Computed values

We ran transition-state theory on HSE06-D3(BJ)//r2SCAN+rVV10 on the reaction Mo(cht)(CO)3 → Mo(cht)(CO)2* + CO (Mo(cht)(CO)3 = tricarbonyl(cycloheptatriene)molybdenum) on amorphous TiO2 with 4.1 OH per nm² (1.46 nm² cell, gas at 10 Pa) (remark: r2SCAN+rVV10 missed its lab check on sticking probabilities; one patch of a glass that a learned potential made; with estimated vibrations) and found that its Arrhenius activation energy of the reaction from the adsorbed state (250 °C) is 1.71 eV, its log10 of the rate constant of the reaction from the adsorbed state in s⁻¹ (250 °C) is -3.8, its log10 of the reverse rate constant in s⁻¹ (250 °C) is 7.6 and its log10 of the reaction probability per collision (250 °C) is -11.2.
When the reaction N-H* + Ru(EtCp)2 → N-Ru(EtCp)* + EtCpH (Ru(EtCp)2 = bis(ethylcyclopentadienyl)ruthenium) at a full inhibitor layer of hexafluoroacetylacetone (enol) (bound by Hhfac + NH2* → C5HO2F6* + NH3; 1.7 per nm²), less one molecule per cell, on amorphous Si3N4 surface with 4.3 NH2 nm⁻² and 4.3 NH nm⁻² (1.16 nm² cell, gas at 10 Pa) is calculated with transition-state theory on HSE06-D3(BJ)//r2SCAN+rVV10 (remark: not checked against measurements; its edge-sharing tetrahedra may be unusually reactive; one patch of a glass that a learned potential made; the slab has a lower form; with estimated vibrations), the Arrhenius activation energy of the reaction from the adsorbed state (250 °C) is 2.69 eV, the log10 of the rate constant of the reaction from the adsorbed state in s⁻¹ (250 °C) is -13.0, the log10 of the reverse rate constant in s⁻¹ (250 °C) is 5.8, the Arrhenius activation energy of desorption of the gaseous product (250 °C) is 0.96 eV, the log10 of the rate constant of desorption of the gaseous product in s⁻¹ (250 °C) is 9.1 and the log10 of the reaction probability per collision (250 °C) is -20.1.
When the reaction SiMe2(NMe2)2 → C6H17N2Si* + H* (by C-H scission; SiMe2(NMe2)2 = bis(dimethylamino)dimethylsilane) on clean molybdenum (110) surface (1.12 nm² cell, gas at 10 Pa) is calculated with transition-state theory on optB88-vdW//r2SCAN+rVV10 (remark: r2SCAN+rVV10 missed its lab check on sticking probabilities; crowded by its periodic images; with estimated vibrations), the Arrhenius activation energy of the reaction from the adsorbed state (250 °C) is 0.19 eV and the log10 of the rate constant of the reaction from the adsorbed state in s⁻¹ (250 °C) is 11.4.
When the reaction RuCp2 → C10H9Ru* + H* (by C-H scission, on the surface's metal atoms; RuCp2 = bis(cyclopentadienyl)ruthenium) at a full inhibitor layer of bis(dimethylamino)dimethylsilane (bound by SiMe2(NMe2)2 → SiC4H12N* + C2H6N*; 1.1 per nm²), less one molecule per cell, on clean TiN(100) surface (1.78 nm² cell, gas at 10 Pa) is calculated with transition-state theory on optB88-vdW//r2SCAN+rVV10 (remark: not checked against measurements; an unconfirmed saddle; with estimated vibrations), the Arrhenius activation energy of the reaction from the adsorbed state (250 °C) is 0.87 eV, the log10 of the rate constant of the reaction from the adsorbed state in s⁻¹ (250 °C) is 4.4 and the log10 of the reaction probability per collision (250 °C) is -4.4.
When the reaction O-H* + MoCp2H2 → O-MoH2(C5H5)* + CpH (MoCp2H2 = bis(cyclopentadienyl)dihydridomolybdenum) at a full inhibitor layer of acetylacetone (enol) (bound by Hacac + OH* → C5H7O2* + H2O; 3.6 per nm²), less one molecule per cell, on amorphous Al2O3 with 7.2 OH per nm² (1.11 nm² cell, gas at 10 Pa) is calculated with transition-state theory on optB88-vdW//r2SCAN+rVV10 (remark: not checked against measurements; an unconfirmed saddle; one patch of a glass that a learned potential made; the slab has a lower form; with estimated vibrations), the Arrhenius activation energy of the reaction from the adsorbed state (250 °C) is 2.32 eV, the log10 of the rate constant of the reaction from the adsorbed state in s⁻¹ (250 °C) is -10.1 and the log10 of the reaction probability per collision (250 °C) is -20.6.
When the reaction Ru(tmm)(CO)2* + H2 → Ru(tmm)(CO)2(H2) (which leaves the surface) on AlN(0001), with NH2 on three in four of the top Al atoms and NH3 on the rest, carrying the product of Ru(tmm)(CO)3 → Ru(tmm)(CO)2* + CO (1.00 nm² cell, gas at 10 Pa) is calculated with transition-state theory on ωB97M-V//r2SCAN+rVV10 (remark: not checked against measurements; the polar slab has an unscreened field; the precursor's own reaction is doubtful), the Arrhenius activation energy of the reaction from the adsorbed state (250 °C) is 0.86 eV, the log10 of the rate constant of the reaction from the adsorbed state in s⁻¹ (250 °C) is 3.7, the log10 of the reverse rate constant in s⁻¹ (250 °C) is 5.7 and the log10 of the reaction probability per collision (250 °C) is -8.5.
When the reaction [C2F3O2]* + Ru(tmm)(CO)3 → [C2F3O2]Ru(tmm)(CO)2* + CO (Ru(tmm)(CO)3 = tricarbonyl(trimethylenemethane)ruthenium) at a full inhibitor layer of CF3COOH (bound by CF3COOH + OH* → C2O2F3* + H2O; 3.4 per nm²), less one molecule per cell, on a-SiO2 slab with 4.1 surface OH per nm² (1.45 nm² cell, gas at 10 Pa) is calculated with transition-state theory on rev-vdW-DF2//r2SCAN+rVV10 (remark: not checked against measurements; an unconfirmed saddle; one patch of a glass that a learned potential made; the slab has a lower form; with estimated vibrations), the Arrhenius activation energy of the reaction from the adsorbed state (250 °C) is 1.79 eV, the log10 of the rate constant of the reaction from the adsorbed state in s⁻¹ (250 °C) is -5.3, the log10 of the reverse rate constant in s⁻¹ (250 °C) is 11.3 and the log10 of the reaction probability per collision (250 °C) is -18.9.
When the reaction Ge-H* + BCl3 → Ge-Cl* + BHCl2 on Ge(100)-(2×1), with one H on each dimer atom (1.28 nm² cell, gas at 10 Pa) is calculated with transition-state theory on ωB97M-V//r2SCAN+rVV10 (remark: r2SCAN+rVV10 missed its lab check on sticking probabilities), the Arrhenius activation energy of the reaction from the adsorbed state (250 °C) is 0.50 eV, the log10 of the rate constant of the reaction from the adsorbed state in s⁻¹ (250 °C) is 7.8, the log10 of the reverse rate constant in s⁻¹ (250 °C) is 6.1 and the log10 of the reaction probability per collision (250 °C) is -7.1.
We ran transition-state theory on ωB97M-V//r2SCAN+rVV10 on the reaction O-H* + RuCp2 → O-Ru(C5H5)* + CpH (RuCp2 = bis(cyclopentadienyl)ruthenium) on hydroxylated monoclinic ZrO2(-111), with 4.5 bridging OH per nm² (1.33 nm² cell, gas at 10 Pa) (remark: r2SCAN+rVV10 missed its lab check on sticking probabilities) and found that its Arrhenius activation energy of the reaction from the adsorbed state (250 °C) is 2.29 eV, its log10 of the rate constant of the reaction from the adsorbed state in s⁻¹ (250 °C) is -9.8, its log10 of the reverse rate constant in s⁻¹ (250 °C) is 6.5 and its log10 of the reaction probability per collision (250 °C) is -18.4.
We ran transition-state theory on rev-vdW-DF2//r2SCAN+rVV10 on the reaction Hf(MeCp)2Me(OMe) → C14H19HfO* + H* (by C-H scission; Hf(MeCp)2Me(OMe) = methoxo(methyl)bis(methylcyclopentadienyl)hafnium) at a full inhibitor layer of butanal (bound by butanal → C4H7O* + ½ H2; 4.0 per nm²) on bare W(110) (1.48 nm² cell, gas at 10 Pa) (remark: not checked against measurements; with estimated vibrations) and found that its Arrhenius activation energy of the reaction from the adsorbed state (250 °C) is 1.71 eV, its log10 of the rate constant of the reaction from the adsorbed state in s⁻¹ (250 °C) is -5.8 and its log10 of the reaction probability per collision (250 °C) is -19.7.
We ran transition-state theory on optB88-vdW//r2SCAN+rVV10 on the reaction C6H17N2Si* + H2O → SiMe2(NMe2)2 + OH* at a full inhibitor layer of bis(dimethylamino)dimethylsilane (bound by SiMe2(NMe2)2 → SiC6H17N2* + ½ H2; 0.7 per nm²) on clean cobalt (0001) surface (1.47 nm² cell, gas at 10 Pa) (remark: r2SCAN+rVV10 missed its lab check on layers' densities and losses) and found that its Arrhenius activation energy of the reaction from the adsorbed state (250 °C) is 0.90 eV, its log10 of the rate constant of the reaction from the adsorbed state in s⁻¹ (250 °C) is 2.7, its log10 of the reverse rate constant in s⁻¹ (250 °C) is -1.5, its Arrhenius activation energy of desorption of the gaseous product (250 °C) is 1.15 eV, its log10 of the rate constant of desorption of the gaseous product in s⁻¹ (250 °C) is 9.3 and its log10 of the reaction probability per collision (250 °C) is -9.3.
We ran transition-state theory on ωB97M-V//r2SCAN+rVV10 on the reaction Hf(NMe2)4 → HfC8H24N4(H)* (in which the surface's O-H bond parts, with what it took from the surface in brackets; Hf(NMe2)4 = tetrakis(dimethylamido)hafnium) at a full inhibitor layer of aniline (bound by aniline + OH* → C6H6N* + H2O; 4.2 per nm²) on amorphous HfO2 with 6.7 OH per nm² (1.19 nm² cell, gas at 10 Pa) (remark: not checked against measurements; one patch of a glass that a learned potential made; with estimated vibrations) and found that its Arrhenius activation energy of the reaction from the adsorbed state (250 °C) is 1.30 eV, its log10 of the rate constant of the reaction from the adsorbed state in s⁻¹ (250 °C) is -3.5 and its log10 of the forward rate per site in s⁻¹, ignoring the reverse reaction (250 °C) is -11.7.
When the reaction C2H5O* + H2O → EtOH + OH* at a full inhibitor layer of ethanol (bound by EtOH → C2H5O* + ½ H2; 4.7 per nm²) on clean copper (111) surface (1.48 nm² cell, gas at 10 Pa) is calculated with transition-state theory on optB88-vdW//r2SCAN+rVV10 (remark: r2SCAN+rVV10 missed its lab check on layers' densities and losses; includes a rearrangement of the surface), the Arrhenius activation energy of the reaction from the adsorbed state (250 °C) is 0.26 eV and the log10 of the rate constant of the reaction from the adsorbed state in s⁻¹ (250 °C) is 11.2.
When the reaction Mo(CO)6 → Mo(CO)5* + CO on Cu2O(100) with 5.6 bridging OH per nm² (a model of copper's native oxide) (1.43 nm² cell, gas at 10 Pa) is calculated with transition-state theory on rev-vdW-DF2//r2SCAN+rVV10 (remark: this method missed its lab check on sticking probabilities), the Arrhenius activation energy of the reaction from the adsorbed state (250 °C) is 1.06 eV, the log10 of the rate constant of the reaction from the adsorbed state in s⁻¹ (250 °C) is 1.8, the log10 of the reverse rate constant in s⁻¹ (250 °C) is 8.5 and the log10 of the reaction probability per collision (250 °C) is -12.2.
When the reaction Ru(EtCp)(NC4H4) → C11H12NRu* + H* (by C-H scission; Ru(EtCp)(NC4H4) = (ethylcyclopentadienyl)(pyrrolyl)ruthenium) at a full inhibitor layer of acetic acid (bound by AcOH → C2H3O2* + ½ H2; 7.6 per nm²) on clean ruthenium (0001) surface (1.57 nm² cell, gas at 10 Pa) is calculated with transition-state theory on rev-vdW-DF2//r2SCAN+rVV10 (remark: not checked against measurements; an inhibitor lifts off the surface, over an unknown barrier; from a constrained structure, not a true saddle; includes a rearrangement of the surface; the inhibitors move aside, over an unknown barrier; with estimated vibrations), the Arrhenius activation energy of the reaction from the adsorbed state (250 °C) is 6.05 eV, the log10 of the rate constant of the reaction from the adsorbed state in s⁻¹ (250 °C) is -45.6 and the log10 of the reaction probability per collision (250 °C) is -60.2.
We ran transition-state theory on rev-vdW-DF2//r2SCAN+rVV10 on the reaction BuSH → SBu* + H* (by S-H scission; BuSH = butanethiol) on adsorbate-free (111) surface of CoSi2 whose outermost trilayer is Si-Co-Si (1.10 nm² cell, gas at 10 Pa) (remark: this method missed its lab check on sticking probabilities) and found that its Arrhenius activation energy of the reaction from the adsorbed state (250 °C) is 0.34 eV, its log10 of the rate constant of the reaction from the adsorbed state in s⁻¹ (250 °C) is 10.0, its log10 of the reverse rate constant in s⁻¹ (250 °C) is 0.9 and its log10 of the reaction probability per collision (250 °C) is 0.0.
We ran transition-state theory on rev-vdW-DF2//r2SCAN+rVV10 on the reaction Ru(cymene)(chd) → C16H21Ru* + H* (by C-H scission; Ru(cymene)(chd) = (1,3-cyclohexadiene)(p-cymene)ruthenium) on bare C54-TiSi2(001) (1.57 nm² cell, gas at 10 Pa) (remark: this method missed its lab check on sticking probabilities; a higher saddle may lie on the way; the adsorbed molecule has a nearly broken bond; the slab has a lower form) and found that its Arrhenius activation energy of the reaction from the adsorbed state (250 °C) is 0.27 eV and its log10 of the rate constant of the reaction from the adsorbed state in s⁻¹ (250 °C) is 10.5.